Calculated properties

Task: estimate the PET-OMat-S (machine-learned potential) result for a Cl_P center in tetragonal Pt₅TiP [P4/mmm] (substitution level 1/4).
Answer: substitution energy 3.7 eV

Q: What does HSE12 give for orthorhombic In₆Ti₅Hf(001) surface [Immm] (19.0 Å thick)?
A: The N(E) within ~0.2 eV of E_F is 0.565 states/eV per atom.

Q: What does HISS give for an As_Si center (site 3 of 5) in monoclinic Si₅C [P2/m] (substitution level 1/20)?
A: The N(E) within ~0.4 eV of E_F is 0.076 states/eV per atom.

Q: What does r2SCAN give for orthorhombic FrHPo [Amm2]?
A: The lattice constant a is 6.614 Å, the unit-cell parameter b is 6.416 Å and the c is 11.18 Å.